When the (103) facet of Sr3FeRhO7 in I4mm, no. 107 (O termination above O and, on the other side, FeO termination above Sr) is calculated with r²SCAN, the average surface formation energy is 1.33 J/m² and the average isotropic surface stress (positive = tensile) is -0.1 N/m.